First-principles data

* LuBiSc2O6 (P4/mmm, #123): HSE calculated electronic band gap 2.39 eV
* KLaTi2O6 (I-42m): GGA-PBE atomic volume 12.2 Å³ per atom
* MnFeCo2 (Cmm2, #35): r²SCAN calculated electronic band gap 0.00 eV
* tetragonal molybdenum monoboride, biaxial ε∥ = -3.6%, (110) plane: LDA (110) out-of-plane strain 2.131 %
* SnGe2SiO8 (Imm2, #44), biaxial ε∥ = -1.5%, (100) plane: GGA-PBEsol longest Si bond length in the first coordination shell 1.852 Å, (100) out-of-plane strain 0.658 %
* Ga2NAs (P3m1): PBE+D3(BJ) D(E) averaged from about 0.2 eV below to about 0.2 eV above EF 0.131 states/eV per atom
* δ′-NbN (P63/mmc), -0.5% biaxial strain in the (0001) plane: GGA-PBEsol lowest ω_opt(Γ) (< 0 if imaginary) 180.8 1/cm
* low quartz (silicon(IV) oxide): GGA-PBEsol energy difference ΔE with respect to the P212121 phase 1.43 meV per atom
* beta-FeSe (P4/nmm): r2SCAN+rVV10 (remark: doubtful: the cells may be in different spin or electronic states, so their differences needn't come from the stated change) single-crystal elastic constant C44 12.74 GPa
* LaYO3 (lanthanum yttriate) (P3m1, #156), biaxial ε∥ = +2.4%, (0001) plane: GGA-PBEsol (remark: doubtful) directionally averaged hole effective mass (harmonic mean) 1.198 m₀
* HfSnO4 (Cmmm, #65), at 2.5 gigapascals: GGA-PBEsol unit cell dimension a 6.741 Å, b-axis length 6.794 Å, cell length c 3.187 Å, ρ 8.219 g/cm3, mean distance to the closest neighbouring atom 2.064 Å, minimum distance from Hf to its nearest neighbors 2.063 Å
* LaLuAl2O6 (I-42m, #121): GGA-PBEsol (remark: doubtful: it includes the strain energy of another functional's geometry) ΔHf -3.41 eV/atom